According to GGA-PBE, a (010)-oriented Si2P2O surface [Cmc2_1, orthorhombic] (9.5 Å film) has a CBM depth below vacuum of 4.17 eV.

At the GGA-PBEsol level, a (110)-oriented zinc blende Si0.5Ge0.5 surface (7.9 Å film, hydrogen-capped) shows a CBM depth below vacuum of 3.41 eV.

According to GGA-PBEsol, a (001)-oriented Ir2SbAsS2 surface [P2_1, monoclinic] (5.9 Å film) has a CBM depth below vacuum of 4.52 eV.

At the r²SCAN level, a (100)-oriented ordered In0.5Al0.5P surface [P-4m2, tetragonal] (6.0 Å film) shows a CBM depth below vacuum of 4.79 eV.

According to GGA-PBE, a (010)-oriented BaSrF2I2 surface [P2_1/m, monoclinic] (9.1 Å film) has a CBM depth below vacuum of 1.70 eV.

At the GGA-PBEsol level, the (11-20) surface of MgHgSeTe [P3m1] (8.9 Å film) shows a CBM depth below vacuum of 4.43 eV.

According to GGA-PBEsol, a (001)-oriented Sc2InN3 surface [Immm, orthorhombic] (14.4 Å film) has a CBM depth below vacuum of 3.42 eV.

At the GGA-PBEsol level, a (11-20)-oriented ordered Mg0.5Zn0.5Se surface [P3m1, trigonal] (8.2 Å film) shows a CBM depth below vacuum of 3.66 eV.

At the GGA-PBEsol level, a (001)-oriented SC16 aluminum arsenide surface (3.5 Å film) shows a CBM depth below vacuum of 3.84 eV. When AlAs (F-43m) is measured, the electron affinity is 3.5 eV (approximate value).

At the revPBE+D3(BJ) level, a (10-10)-oriented Cu2InGaO4 surface [P-3m1, trigonal] (13.6 Å film) shows a CBM depth below vacuum of 4.41 eV.

According to PBEsol+D3, a 2D sheet of ordered In0.5Ga0.5S [R3m, rhombohedral] (3 layers) (remark: doubtful) has a CBM depth below vacuum of 4.16 eV.

According to GGA-PBEsol, a (100)-oriented α-PbO2-type germanium dioxide surface (4.3 Å film) has a CBM depth below vacuum of 6.14 eV.

According to PW91, the (100) face of Li3PS4 (lithium thiophosphate) [I-42m, tetragonal] (5.5 Å film) has a CBM depth below vacuum of 2.73 eV.

At the GGA-PBE level, a (100)-oriented tetragonal yttrium oxychloride surface (9.8 Å film) shows a CBM depth below vacuum of 1.75 eV.

At the PBE+D3 level, a 2D sheet of InSb3Se3TeS2 (remark: doubtful) shows a CBM depth below vacuum of 4.61 eV.

At the GGA-PBEsol level, a (11-20)-oriented wurtzite aluminum nitride surface (7.8 Å film) shows a CBM depth below vacuum of 2.98 eV. When AlN (wurtzite, P63mc) is measured, the electron affinity is 1.9 eV (298 K).

At the GGA-PBE level, a (11-20)-oriented Li2CdSnGe2 surface [R3m, rhombohedral] (4.5 Å film) shows a CBM depth below vacuum of 3.46 eV.

According to r²SCAN, a (11-20)-oriented CdHgSSe surface [R3m, rhombohedral] (8.5 Å film) has a CBM depth below vacuum of 4.50 eV.

According to GGA-PBEsol, a (100)-oriented CsAg3S2 surface [C2/m, monoclinic] (7.3 Å film) has a CBM depth below vacuum of 3.18 eV.

According to PBE+D3(BJ), a 2D sheet of Bi5SbTe9 [Cm, monoclinic] (1 layer) has a CBM depth below vacuum of 4.28 eV.

According to r²SCAN, the (001) surface of GeSi3 [P2/m] (20.1 Å film, hydrogen-capped) has a CBM depth below vacuum of 3.73 eV.

At the GGA-PBE level, a (11-20)-oriented InGaS3 surface [R3c, rhombohedral] (12.9 Å film) shows a CBM depth below vacuum of 4.91 eV.

According to revTPSS, a (100)-oriented ordered Sn0.5Ge0.5O2 surface [Cmmm, orthorhombic] (12.9 Å film) has a CBM depth below vacuum of 7.07 eV.

According to HSE06@PBE, a 2D sheet of ordered GeS0.5Se0.5 [P2_1/m, monoclinic] (3 layers) has a CBM depth below vacuum of 3.36 eV.